Computed values

r2SCAN+U gives monoclinic NaCrO(SO4) (C2/c) a theoretical minimum direct energy gap of 1.59 eV. HSE06 predicts that trigonal lithium yttrium silver phosphide (Li2YAgP2) (P3m1) has a theoretical minimum direct energy gap of 1.92 eV. HSE06 gives ScUO4 (P4/mmm) a theoretical minimum direct energy gap of 2.22 eV. r2SCAN+U gives rhombohedral cesium iron titanium oxide (CsFeTiO4) (R32) a theoretical minimum direct energy gap of 3.17 eV. HSE06 gives monoclinic La2Br2Cl (C2/m) a theoretical minimum direct energy gap of 0.91 eV. r2SCAN+rVV10 predicts that monoclinic K2AgF4 has a theoretical minimum direct energy gap of 1.69 eV. HSE06 gives Ba2YGaPo5 (Cmc21) a theoretical minimum direct energy gap of 0.57 eV. HSE06 gives sulfohalite (Na6(SO4)2ClF) a theoretical minimum direct energy gap of 6.63 eV, a theoretical density of 2.48 g/cm³ and an energy above the convex hull of competing phases of -11 meV atom⁻¹. Experiment gives it a density of 2.505 g/cm³ (sulphohalite, measured specific gravity). PBE predicts that 8H-SiC (P63mc) has a theoretical minimum direct energy gap of 3.40 eV. Experiment gives SiC (cubic, F-43m) a smallest direct gap of 6.0 eV (300 K). HSE06 gives BiAlO3 (Cm) a theoretical minimum direct energy gap of 3.68 eV. r2SCAN+U gives monoclinic strontium iron oxide (SrFe2O4) (P21/c) a theoretical minimum direct energy gap of 3.45 eV. HSE06 predicts that tetragonal cesium gold indium iodide (Cs2AuInI6) (I4/mmm) has a theoretical minimum direct energy gap of 1.26 eV. PBE predicts that hexagonal magnesium beryllium nitride (MgBe5N4) (P63mc) has a theoretical minimum direct energy gap of 3.79 eV. r2SCAN+rVV10 predicts that U2O3Cl4 (C2/m) has a theoretical minimum direct energy gap of 0.87 eV. HSE06 predicts that tetragonal CuZnPS4 (I-4) has a theoretical minimum direct energy gap of 3.37 eV. HSE06 gives rhombohedral yttrium bromide (YBr3) (R-3) a theoretical minimum direct energy gap of 5.22 eV.